Calculated properties

ZrFe4P2 (space group P4_2/mnm, No. 136), neutral vacant P site (Va(P)), 28 atoms per supercell by DFT (PBEsol) → density of states within about 0.4 eV of the Fermi level 1.061 states/eV per atom, spin polarisation near the Fermi level 0.83 %, net spin moment of the cell 8.79 μB, largest spin moment on one atom 1.677 μB
Hf2RePt (space group Cmmm, No. 65) by hybrid DFT (HSE06) → density of states within about 0.4 eV of the Fermi level 0.368 states/eV per atom
Pt2GeSi (space group Pmc2_1, No. 26) by HSE12 → density of states within about 0.4 eV of the Fermi level 0.190 states/eV per atom
SrInB2O6 (space group R-3, No. 148), neutral vacant Sr site (Va(Sr)), 40 atoms per supercell by hybrid DFT (HSE06) (remark: doubtful: the average over energy may be far from the value at the Fermi level itself, and can even change the other way) → density of states within about 0.4 eV of the Fermi level 0.386 states/eV per atom
Y4Sb3 (space group I-43d, No. 220), Bi on the Sb site (Bi(Sb)), 1 in every 12 substituted by DFT (PBEsol) → density of states within about 0.4 eV of the Fermi level 0.872 states/eV per atom
Ti8C4NO3 (space group R-3m, No. 166), neutral N-on-C antisite defect (N(C)) (site 2 of 2), 32 atoms per supercell by hybrid DFT (HSE06) → density of states within about 0.4 eV of the Fermi level 0.295 states/eV per atom
Y2MnPt3Al4 (space group P-4m2, No. 115), neutral vacant Al site (Va(Al)) (site 2 of 3), 30 atoms per supercell by DFT (r2SCAN) → density of states within about 0.4 eV of the Fermi level 0.562 states/eV per atom, spin polarisation near the Fermi level -1.88 %, net spin moment of the cell 9.941 μB, largest spin moment on one atom 3.829 μB
FeCoGa (space group I4mm, No. 107), neutral Ga-on-Co antisite defect (Ga(Co)), 27 atoms per supercell by DFT (r2SCAN) → density of states within about 0.4 eV of the Fermi level 0.606 states/eV per atom, spin polarisation near the Fermi level -56.17 %, net spin moment of the cell 36.38 μB, largest spin moment on one atom 2.822 μB
ZrIn2Ga (space group P4/mmm, No. 123), neutral vacant In site (Va(In)), 32 atoms per supercell by DFT (PBEsol) → density of states within about 0.4 eV of the Fermi level 0.468 states/eV per atom
ZrPd2P2 (space group P-3m1, No. 164), neutral P-on-Pd antisite defect (P(Pd)), 30 atoms per supercell by hybrid DFT (HSE06) → density of states within about 0.4 eV of the Fermi level 0.399 states/eV per atom
LaRu2Sb2 (space group Cmme, No. 67), Pt on the Ru site (Pt(Ru)) (5-fold site), 1 in every 12 substituted by hybrid DFT (HSE06) → density of states within about 0.4 eV of the Fermi level 0.414 states/eV per atom
BaFe2Al9 (space group P6/mmm, No. 191), neutral interstitial C (C(i)), 24 atoms per supercell by r2SCAN-L → density of states within about 0.4 eV of the Fermi level 0.369 states/eV per atom